At the WC level, Mn2PtPd5 in P4/mmm (biaxial ε_∥ = +1.6%, (110) plane) shows a density of states within about 0.2 eV of the Fermi level of 1.060 states/eV per atom, a spin polarisation near the Fermi level of 5.99 % and a largest spin moment on one atom of 3.882 μB.
According to GGA-PBE, NbSiC2 in P63mc (under 5 GPa) has a density of states within about 0.2 eV of the Fermi level of 0.415 states/eV per atom.
According to GGA-PBEsol, ordered W0.5Mo0.5N in P-3m1 (biaxial ε_∥ = -1%, (0001) plane) has a density of states within about 0.2 eV of the Fermi level of 0.431 states/eV per atom, a mean Fermi velocity of 7.524 10⁵ m/s, an energy relative to the unstrained cell of 4.615 meV/atom and a mean in-plane stress, positive in tension of -7.441 GPa.
At the GGA-PBE level, MnRh3B2C2 in P-6m2 (ε_[0001] = -2.4%, uniaxial) shows a density of states within about 0.2 eV of the Fermi level of 0.275 states/eV per atom.
At the GGA-PBEsol level, ThSbSe in P4/nmm shows a density of states within about 0.2 eV of the Fermi level of 0.430 states/eV per atom, a shear modulus (Hill average) of 40.26 GPa, a Young's modulus (Hill average) of 104.7 GPa, an elastic constant C11 of 128.7 GPa, an elastic constant C12 of 89.29 GPa and an elastic constant C13 of 49.69 GPa.
According to r²SCAN, a sheet of WNbTe4 (+1% biaxial strain in its plane) has a density of states within about 0.2 eV of the Fermi level of 0.394 states/eV per atom, an energy relative to the unstrained cell of 2.289 meV/atom and a mean in-plane stress, positive in tension of 1.009 N/m.
At the DFT-LDA level, hexagonal GST-124 (remark: doubtful) shows a density of states within about 0.2 eV of the Fermi level of 0.335 states/eV per atom.
At the GGA-PBEsol level, zinc metatitanate in Pm-3m (remark: doubtful) shows a density of states within about 0.2 eV of the Fermi level of 0.101 states/eV per atom.
According to optB88-vdW, AgNi2Al in F-43m (under 6 GPa) has a density of states within about 0.2 eV of the Fermi level of 0.548 states/eV per atom and a mean Fermi velocity of 5.901 10⁵ m/s.
At the GGA-PBEsol level, Ba3Al2Si2 in Immm (under biaxial strain of +3% in the (100) plane, other dimensions fixed) shows a density of states within about 0.2 eV of the Fermi level of 0.502 states/eV per atom, an energy relative to the unstrained cell of 13.74 meV/atom and a mean in-plane stress, positive in tension of 2.271 GPa.
At the GGA-PBEsol level, Ti4Ru2CN in P-3m1 (on the lattice of Ti4Mo2CN) shows a density of states within about 0.2 eV of the Fermi level of 0.669 states/eV per atom.
At the GGA-PBEsol level, Cr2FeRuN in P4/mmm shows a density of states within about 0.2 eV of the Fermi level of 1.177 states/eV per atom.
At the GGA-PBEsol level, CoTi in Pm-3m (on the lattice of CoAl) shows a density of states within about 0.2 eV of the Fermi level of 1.159 states/eV per atom, a mean Fermi velocity of 3.589 10⁵ m/s and a spin polarisation near the Fermi level of -1.88 %.
At the PBE+D3(BJ) level, calcium subnitride in R-3m shows a density of states within about 0.2 eV of the Fermi level of 0.316 states/eV per atom and a mean Fermi velocity of 4.387 10⁵ m/s.
At the r²SCAN level, body-centered tetragonal elemental tin in I4/mmm (biaxial ε_∥ = -2.4%, (110) plane) shows a density of states within about 0.2 eV of the Fermi level of 0.510 states/eV per atom, a mean Fermi velocity of 15.96 10⁵ m/s and a mean in-plane stress, positive in tension of -1.070 GPa.
At the GGA-PBEsol level, Cu2AuSn in Fm-3m shows a density of states within about 0.2 eV of the Fermi level of 0.278 states/eV per atom and a mean Fermi velocity of 10.47 10⁵ m/s.
At the DFT-LDA level, ordered Sn0.1Ge0.9 in Imm2 shows a density of states within about 0.2 eV of the Fermi level of 0.032 states/eV per atom.
According to DFT-LDA, Ba2InBi in Amm2 (under +3.6% shear between [100] and [001]) has a density of states within about 0.2 eV of the Fermi level of 0.646 states/eV per atom and a mean Fermi velocity of 3.079 10⁵ m/s.
At the DFT-LDA level, NaMoS3 in Pm-3m (at 6 GPa) shows a density of states within about 0.2 eV of the Fermi level of 0.521 states/eV per atom.
At the r²SCAN level, Mo2Ti3N5 in I4/mmm shows a density of states within about 0.2 eV of the Fermi level of 0.502 states/eV per atom.
At the GGA-PBE level, MnCrC2 in Amm2 shows a density of states within about 0.2 eV of the Fermi level of 0.473 states/eV per atom and a mean Fermi velocity of 3.609 10⁵ m/s.
At the GGA-PBEsol level, Mn3Sn in P63/mmc (biaxial ε_∥ = -0.8%, (0001) plane) (remark: doubtful) shows a density of states within about 0.2 eV of the Fermi level of 0.954 states/eV per atom and a spin polarisation near the Fermi level of 23.00 %.
According to LAK, In4O4TeSe in Cmmm (cell parameters taken from Bi4O4TeSe) has a density of states within about 0.2 eV of the Fermi level of 0.234 states/eV per atom.
At the r²SCAN level, fluorite-type CoSi2 in Fm-3m (+1.5% biaxial strain in the (001) plane) shows a density of states within about 0.2 eV of the Fermi level of 0.329 states/eV per atom and a mean Fermi velocity of 7.754 10⁵ m/s.
At the DFT-LDA level, RuRhAl2 in P4/mmm shows a density of states within about 0.2 eV of the Fermi level of 0.393 states/eV per atom and a mean Fermi velocity of 5.933 10⁵ m/s.
According to GGA-PBEsol, CrMoN2 in Pmm2 (biaxial ε_∥ = -1%, (001) plane) has a density of states within about 0.2 eV of the Fermi level of 0.594 states/eV per atom, a mean Fermi velocity of 3.658 10⁵ m/s, an energy relative to the unstrained cell of 5.021 meV/atom and a mean in-plane stress, positive in tension of -8.730 GPa.
At the DFT-LDA level, MgCoO2 in R-3m shows a density of states within about 0.2 eV of the Fermi level of 0.764 states/eV per atom, a mean Fermi velocity of 1.094 10⁵ m/s, a spin polarisation near the Fermi level of -100 % and a largest spin moment on one atom of 2.543 μB.
According to GGA-PBEsol, ordered Sn0.125Ge0.75Si0.125 in R3m (biaxial ε_∥ = +2%, (11-20) plane) has a density of states within about 0.2 eV of the Fermi level of 0.045 states/eV per atom, an energy relative to the unstrained cell of 7.885 meV/atom and a mean in-plane stress, positive in tension of 2.662 GPa.
At the GGA-PBE level, Ta2RuN3 in P-62m shows a density of states within about 0.2 eV of the Fermi level of 0.429 states/eV per atom, a Drude plasma energy (mean over directions) of 3.920 eV, a Drude plasma energy (in the basal plane) of 3.225 eV, a Drude plasma energy (along c) of 5.030 eV, a resistivity times mean free path, ρλ (mean over directions) of 14.93 10⁻¹⁶ Ω m² and a resistivity times mean free path, ρλ (in the basal plane) of 19.95 10⁻¹⁶ Ω m².
According to GGA-PBEsol, In2PSb in P3m1 (-3.6% biaxial strain in the (10-10) plane, other dimensions held) has a density of states within about 0.2 eV of the Fermi level of 0.042 states/eV per atom and a mean in-plane stress, positive in tension of -5.195 GPa.
At the r²SCAN+D3(BJ) level, YNbSe2Te2 in P-6m2 (remark: doubtful) shows a density of states within about 0.2 eV of the Fermi level of 0.902 states/eV per atom.
According to GGA-PBE, γ-TiCu has a density of states within about 0.2 eV of the Fermi level of 0.625 states/eV per atom and a mean Fermi velocity of 3.756 10⁵ m/s.